With r2SCAN+rVV10, we obtain for the (112̄0) face of CsMgI₃ (cesium magnesium iodide) (P6₃/mmc) a surface energy of 0.2 J/m².
Calculations on the (10-11) surface of Pt3B (P6322) with r2SCAN yield a surface energy of 1.6 J/m².